First-principles data

crystal  system  theory  O–H distance in the transition state, breaking bond [Å]  ν_imag of the transition state (magnitude, slab frozen) [cm⁻¹]  net Bader charge of the adsorbate at the transition state [e]  ΔE_ZPE‡ for the forward reaction [eV]
dissociation of adsorbed HCOOH into adsorbed HCOO and H on the Ir(111) surface precovered with 1.9 MeCp ligands per nm²  1.61 nm² cell  rev-vdW-DF2  1.33  688  -0.27  -0.15